First-principles data

Formula, Symmetry, System, Theory, Remark, Result
gallium mononitride, -, "copper incorporated on the gallium sublattice (Cu_Ga), charge 0, spin 1, about Cs symmetry, nucleus: N with 3 Ga at 1.91 to 1.95 Å and 1 Cu at 1.96 Å, 1.96 Å from the atom with the most spin, mean of 2 alike", HSE06, -, isotropic ¹⁴N hyperfine coupling a 5.93 MHz; axial ¹⁴N hyperfine coupling b (A∥ = a + 2b) 2.93 MHz; quadrupole coupling eQVzz/h of ¹⁴N -0.96 MHz; field-gradient asymmetry η 0.34; net spin on the atom (in its Voronoi cell) 0.152 electrons; net s spin on the atom (in its PAW sphere) 0.006 electrons
beta-Si3N4, P63/m, "Fe on Si's site, charge 0, spin 2, about Cs symmetry, nucleus: N with 2 Si at 1.70 to 1.71 Å and 1 Fe at 1.86 Å, 1.86 Å from the atom with the most spin, mean of 2 alike", DD-PBE0 on HSE06 geometries, the ground state is unsure, isotropic ¹⁴N hyperfine coupling a 5.89 MHz; axial ¹⁴N hyperfine coupling b (A∥ = a + 2b) 1.44 MHz; quadrupole coupling eQVzz/h of ¹⁴N -0.85 MHz; net spin on the atom (in its Voronoi cell) 0.142 electrons